{"compound": "YScTaNbO8", "space_group": "P2", "method": "mBJ", "calculated bandgap [eV]": 4.47}
{"compound": "CaTi2WO8", "space_group": "C2/m, #12", "system": "(1 0 0)-oriented surface, 10.5 Å thick film", "method": "MGGAC", "EA [eV]": 4.94}
{"compound": "GeSi4", "space_group": "I-4m2", "system": "neutral Si vacancy (site 1 of 5), 50-atom cell, Si-rich", "method": "LDA", "remark": "doubtful: it includes the strain energy of another functional's geometry", "energy of formation [eV]": 3.57}
{"compound": "K2Na2HgAs2", "space_group": "R-3m, #166", "system": "(11-20)-oriented surface, 5.3 Å thick film", "method": "HISS", "calculated bandgap [eV]": 1.50}